Computed values

KFeHBP$_{2}$O$_{9}$ (space group P$\bar{1}$) | r²SCAN+U | elastic constant (C11) 140 GPa | elastic constant (C12) 39.5 GPa | elastic constant (C13) 43.1 GPa | elastic constant (C22) 81.7 GPa | elastic constant (C23) 60.7 GPa | elastic constant (C33) 139 GPa